## Al0.933B0.067N [P63mc, no. 186], random solid solution
r2SCAN results
formation energy: -1.55 eV per atom

## rhombohedral Sn4As3 [R-3m, no. 166]
r2SCAN+rVV10 results
formation energy: -0.09 eV per atom

## Sc0.923Al0.077N [Fm-3m], random alloy
r2SCAN results
formation energy: -2.09 eV per atom

## (Al0.625Y0.375)2O3 [R-3c, no. 167], random solid solution
r2SCAN results
remark: The cell didn't keep the structure that is given, since its atoms moved up to 1.3 Å from their sites, so its values are those of a distorted form
formation energy: -3.38 eV per atom

## Ca0.25Tm0.75Ni2Ge2 [I4/mmm, no. 139], random solid solution
r2SCAN results
formation energy: -0.66 eV per atom

## Y0.5Gd0.5TiO3 [Pnma, no. 62], random solid solution
r2SCAN+U results
formation energy: -3.57 eV per atom

## Sr2IrGe [R3m]
r2SCAN+rVV10 results
formation energy: -0.52 eV per atom

## Zr2Si0.75Co0.25 [I4/mcm], random alloy
r2SCAN results
formation energy: -0.62 eV per atom